Calculated properties

1. Sr4Bi3 (space group I-43d), neutral Bi interstitial, 28-atom cell, Sr-rich: BLYP ΔEf 3.31 eV
2. InGaAl4N6 (space group Cm), neutral Al-site vacancy (site 1 of 4), 24-atom cell, from the pure elements: SevenNet-l3i5 (machine-learned potential) ΔEf 9.48 eV
3. Ge7C (space group P3m1), neutral C-on-Ge antisite (site 3 of 7), 32-atom cell, C-rich: r²SCAN ΔEf 2.37 eV
4. Zr2Ta5C7 (space group C2/m), neutral Zr-site vacancy, 28-atom cell, from the pure elements: PBE (remark: doubtful: it includes the strain energy of another functional's geometry) ΔEf 5.13 eV
5. B2AsSb (space group R3m), neutral Sb-site vacancy, 28-atom cell, from the pure elements: PET-OMat-S (machine-learned potential) ΔEf 4.73 eV
6. GaAl2PAs2 (space group P3m1), neutral Al-on-As antisite (next to 3 Al and 1 Ga), under +1.5% of biaxial strain in the (0001) plane (on the ordered crystal's own axes), 24-atom cell, from the pure elements: WC (remark: doubtful: it includes the strain energy of another functional's geometry) ΔEf 2.98 eV
7. K2SbNbO6 (space group Pmm2), neutral K-site vacancy, 40-atom cell, from the pure elements: WC (remark: doubtful: it includes the strain energy of another functional's geometry) ΔEf 4.93 eV
8. ordered WSe0.25S1.75, neutral S-site vacancy (site 3 of 3) in a sheet, 36-atom cell, from the pure elements: LDA (remark: doubtful: it includes the strain energy of another functional's geometry) ΔEf 3.41 eV
9. YSeH (space group P-6m2), neutral Se-site vacancy, 24-atom cell, from the pure elements: LAK (remark: doubtful: it includes the strain energy of another functional's geometry) ΔEf 4.02 eV
10. ZrSnS2Se2 (space group Pm), neutral Se-site vacancy (next to 2 Sn and 1 Zr), 24-atom cell, from the pure elements: LDA ΔEf 0.89 eV
11. In2GaP3 (space group P3m1), neutral P vacancy (next to 1 Ga and 3 In), under +0.5% of biaxial strain in the (0001) plane ({111} on the underlying cubic axes), 24-atom cell, from the pure elements: MACE-MPA-0 (machine-learned potential) ΔEf 1.66 eV
12. Li2S (space group Immm), neutral Li-site vacancy, under +3.6% of biaxial strain in the (110) plane, 24-atom cell, Li-rich: PBEsol (remark: doubtful: it includes the strain energy of another functional's geometry) ΔEf 3.43 eV
13. WZ AlAs, neutral As-site vacancy, 36-atom cell, Al-rich: r²SCAN (remark: doubtful: it includes the strain energy of another functional's geometry) ΔEf 3.27 eV
14. TiMoN2 (space group P3m1), neutral N vacancy (site 4 of 4), 32-atom cell, from the pure elements: PET-OMat-S (machine-learned potential) ΔEf 3.06 eV
15. TaNbN (space group P3m1), neutral N-site vacancy, 27-atom cell, from the pure elements: LDA (remark: doubtful: it includes the strain energy of another functional's geometry) ΔEf 3.60 eV
16. ordered Si0.5Ge0.375Sn0.125 (space group P3m1), neutral Si-site vacancy (next to 1 Si and 3 Sn), 32-atom cell, from the pure elements: r²SCAN (remark: doubtful: it includes the strain energy of another functional's geometry) ΔEf 1.43 eV